crystal  space group  functional  result
hexagonal ordered Zr2.5Ti0.5N  P-6m2, No. 187  DFT (r2SCAN)  mass density 6.31 g cm⁻³; E_hull (compound itself excluded from the hull) 117 meV/atom; crystal binding energy relative to isolated atoms 6.28 eV/atom; density of states at the Fermi level 0.68 per eV per atom
monoclinic ZrSn2Se6  C2/c, No. 15  r2SCAN+rVV10  calculated Eg (direct) 0.71 eV